Computed values

## K5AgSe3 [P-62m]
PBEsol results
remark: doubtful
hole mass (harmonic mean over directions): 4.041 m_e

## orthorhombic Ga4P3As [Amm2, No. 38], at 3 GPa
r2SCAN results
hole mass (harmonic mean over directions): 0.210 m_e

## cubic Li2O (lithium oxide) [Fm-3m, No. 225]
r2SCAN+D3(BJ) results
hole mass (harmonic mean over directions): 1.380 m_e

## Pb3ZrTi2O9 [Pm], -1% uniaxial strain along [010]
PBEsol results
remark: doubtful
hole mass (harmonic mean over directions): 0.514 m_e

## cubic calcium zirconate
r2SCAN results
remark: doubtful
hole mass (harmonic mean over directions): 1.289 m_e

## rhombohedral SnGeSeTe [R3m, No. 160], +1.12% shear strain between [0001] and [1-100]
PBEsol results
remark: doubtful
hole mass (harmonic mean over directions): 0.158 m_e

## monoclinic Cd3STe2 [Cm, No. 8], +2.4% biaxial strain in the (001) plane
r2SCAN+rVV10 results
hole mass (harmonic mean over directions): 0.226 m_e

## ilmenite cadmium titanate
PBEsol results
remark: doubtful
hole mass (harmonic mean over directions): 1.388 m_e

## ScSb3Se2Te4 [R3m]
LDA results
remark: doubtful: the gap is so narrow that the bands may be inverted
hole mass (harmonic mean over directions): 0.170 m_e

## cubic AlGe2TaO6 [Fm-3m, No. 225]
mBJ results
hole mass (harmonic mean over directions): 0.513 m_e

## HfSnGe2O8 [Cmmm]
PBE results
hole mass (harmonic mean over directions): 1.627 m_e

## tetragonal CsScCl4 [P4_2/nmc, No. 137], +2% biaxial strain in the (001) plane, other dimensions held
PBEsol results
hole mass (harmonic mean over directions): 2.144 m_e

## rhombohedral LuAlO3 (LuAP) [R3c, No. 161], +1.6% biaxial strain in the (0001) plane
LAK results
hole mass (harmonic mean over directions): 0.918 m_e
mean in-plane stress, positive in tension: 7.892 GPa

## monoclinic Mg2CdHgTe4 [Cm, No. 8], +0.75% biaxial strain in the (001) plane
mBJ results
hole mass (harmonic mean over directions): 0.374 m_e

## rhombohedral SrMgOS [R3m, No. 160], at 12 GPa
PBEsol results
hole mass (harmonic mean over directions): 0.609 m_e

## CaFCl [P63/mmc], +1.5% uniaxial strain along [1-100], other dimensions held
PBE results
hole mass (harmonic mean over directions): 1.429 m_e
energy relative to the unstrained cell: 1.145 meV/atom
uniaxial stress, positive in tension: 1.308 GPa

## perovskite cesium cadmium fluoride, -2.4% biaxial strain in the (001) plane, other dimensions held
LDA results
remark: doubtful
hole mass (harmonic mean over directions): 0.876 m_e

## orthorhombic InAl3As3Sb [Ima2, No. 46]
PBE+D3(BJ) results
hole mass (harmonic mean over directions): 0.205 m_e

## rhombohedral MgSiN2 (magnesium silicon nitride) [R3m, No. 160]
AM05 results
remark: doubtful
hole mass (harmonic mean over directions): 0.853 m_e

## Ga3AlO6 [Cm], +4.5% shear strain between [100] and [010]
PBEsol results
hole mass (harmonic mean over directions): 2.961 m_e
energy relative to the unstrained cell: 6.031 meV/atom
shear stress: 4.191 GPa

## LaSb5O12 [R-3m], -2.4% biaxial strain in the (0001) plane
PBEsol results
remark: doubtful
hole mass (harmonic mean over directions): 1.486 m_e

## Y2Sc3InN6 [Cm], -1.2% biaxial strain in the (001) plane
PBE results
hole mass (harmonic mean over directions): 0.394 m_e
energy relative to the unstrained cell: 4.694 meV/atom
mean in-plane stress, positive in tension: -4.779 GPa

## Ba2TiSnO6 [Amm2], +1% uniaxial strain along [001]
r2SCAN results
remark: doubtful
hole mass (harmonic mean over directions): 1.178 m_e

## Zn2SSe [P3m1], -0.5% biaxial strain in the (0001) plane
PBE+U results
hole mass (harmonic mean over directions): 0.361 m_e
energy relative to the unstrained cell: 0.454 meV/atom
mean in-plane stress, positive in tension: -0.662 GPa